Simulation summary

formula & symmetry & case & functional & remark & work function [eV] \\
\hline
(010)-oriented orthorhombic Ag₂In surface & Pnma, No. 62 & 6.3 Å film & HSE06 & - & 3.93 \\
WGe₂ & - & (101) thin film, about 12 Å thick, with Si for the outermost Ge & HSE06 & - & 5.12 \\
(010)-oriented orthorhombic Hf₆CN₅ surface & Cmmm, No. 65 & 20.4 Å film & r2SCAN & - & 2.08 \\
(101̄0)-oriented trigonal CaLa₂Te₃ surface & P3̄m1, No. 164 & 3.9 Å film & r2SCAN & - & 3.72 \\
(110)-oriented tetragonal TiNiAg surface & I4mm, No. 107 & 11.2 Å film & r2SCAN & - & 4.49 \\
(100)-oriented tetragonal Ta₂MoGa₂ surface & P4/mbm, No. 127 & 13.4 Å film & vdW-DF2 & - & 4.77 \\
Au₂Cu₃ & - & (001) thin film, about 15 Å thick, with Ag for the outermost Au & HSE06 & - & 4.06 \\
TiPtPdAu & I-4m2 & (100) surface, 7.9 Å film & HSE06 & - & 4.67 \\
NbPd & P4/mmm & (110) surface, 9.8 Å film & TASK & - & 3.72 \\
(110)-oriented tetragonal BaLa₃ surface & P4/mmm, No. 123 & 7.9 Å film & PBEsol & - & 2.65 \\
PdCu₃ & - & (100) thin film, about 7 Å thick, with Zn for the outermost Cu & SG4 & - & 4.40 \\
CaHg & - & (110) thin film, about 10 Å thick, with Mg for the outermost Hg & LDA & - & 3.36 \\
TaMoN & R3m & (11-20) surface, 5.9 Å film & BEEF-vdW & - & 3.60 \\
(100)-oriented tetragonal NpOSe surface & P4/nmm, No. 129 & 3.8 Å film & SOGGA & doubtful & 4.72 \\
(112̄0)-oriented hexagonal PtAuAg₂ surface & P6̄m2, No. 187 & 8.4 Å film & LDA & - & 4.73 \\
(010)-oriented orthorhombic Sc₆PtCu₅ surface & Cmmm, No. 65 & 13.6 Å film & r²SCAN+SOC & - & 3.54 \\
BaCu2In & P63/mmc & (10-10) surface, 11.7 Å film & PBEsol & - & 2.88 \\
(100)-oriented orthorhombic Nb₂CuSi₂ surface & Immm, No. 71 & 7.3 Å film & PBEsol & - & 4.33 \\
(100)-oriented tetragonal AuAl surface & I4/mcm, No. 140 & 13.1 Å film & HSE06 & - & 4.08 \\
Co4CuSe8 & F-43m & (001) surface, 9.8 Å film & HSE06 & - & 5.90 \\
Sc3Rh & Pnma & (110) surface, 7.8 Å film & PBEsol & - & 3.63 \\
AuSn2Bi & R3m & (11-20) surface, 6.4 Å film & WC & - & 3.99 \\
(110)-oriented tetragonal Ti₂NbZn₃ surface & P4/mmm, No. 123 & 6.0 Å film & HSE06 & - & 3.89 \\
CoNi2Au3Sn6 & C2/m & (100) surface, 6.3 Å film & r2SCAN & - & 4.59 \\